| compound | case | functional | remark | ⁶⁷Zn quadrupolar coupling constant C_Q [MHz] |
|---|---|---|---|---|
| a-InGaZnO4 (low density, 4.75 g/cc) | Zn atom (bonded to 4 O; 2.99 Å from the defect) at an O vacancy (charge 0; the missing O was bonded to 1 In, 1 Ga and 2 Zn; nearest metals Zn at 2.1 Å, Ga at 2.2 Å, In at 2.3 Å, Zn at 2.4 Å and Zn at 3.0 Å) | LAK on r2SCAN geometries | such values missed their lab check; a learned potential made the glass | 30.9 |